First-principles data

PET-OMat-S (machine-learned potential) run on K2CdCl4 (I4/mmm) finished: second-order elastic constant C44 = 5.52 GPa, Hill-averaged Poisson ratio = 0.331, polycrystalline longitudinal sound velocity = 3.473 km s⁻¹, aggregate shear-wave velocity V_S = 1.744 km s⁻¹, θ_D^el = 184.6 K
PET-OMAD-S (machine-learned potential) run on In2AlAs3 (P-3m1) finished: second-order elastic constant C44 = 41.17 GPa, Hill-averaged Poisson ratio = 0.319, polycrystalline longitudinal sound velocity = 4.107 km s⁻¹, aggregate shear-wave velocity V_S = 2.116 km s⁻¹, θ_D^el = 255.4 K
MACE-MPA-0 (machine-learned potential) run on YScIn2N4 (I-4m2) finished: second-order elastic constant C44 = 108.2 GPa, Hill-averaged Poisson ratio = 0.268, polycrystalline longitudinal sound velocity = 6.631 km s⁻¹, aggregate shear-wave velocity V_S = 3.732 km s⁻¹, θ_D^el = 524.3 K
PET-OMAD-S (machine-learned potential) run on barium fluorogermanate (BaGeF6) (R-3m) finished: second-order elastic constant C44 = 17.93 GPa, Hill-averaged Poisson ratio = 0.300, polycrystalline longitudinal sound velocity = 4.237 km s⁻¹, aggregate shear-wave velocity V_S = 2.263 km s⁻¹, θ_D^el = 313.8 K
PET-OMAD-S (machine-learned potential) run on In2AlP2Sb (P3m1) finished: second-order elastic constant C44 = 22.31 GPa, Hill-averaged Poisson ratio = 0.319, H_V (empirical estimate) = 3.657 GPa, polycrystalline longitudinal sound velocity = 4.434 km s⁻¹, aggregate shear-wave velocity V_S = 2.284 km s⁻¹, θ_D^el = 256.2 K
PET-OMat-S (machine-learned potential) run on NiCuRu (P3m1) finished: second-order elastic constant C44 = 76.63 GPa, Hill-averaged Poisson ratio = 0.299, polycrystalline longitudinal sound velocity = 5.659 km s⁻¹, aggregate shear-wave velocity V_S = 3.031 km s⁻¹, θ_D^el = 436.1 K
MACE-MPA-0 (machine-learned potential) run on TaNbC2 (P4/mmm) finished: second-order elastic constant C44 = 165.3 GPa, Hill-averaged Poisson ratio = 0.268, polycrystalline longitudinal sound velocity = 7.577 km s⁻¹, aggregate shear-wave velocity V_S = 4.268 km s⁻¹, θ_D^el = 629.7 K
GGA-PBEsol run on CaCP2 (R-3m) finished: second-order elastic constant C44 = -1.88 GPa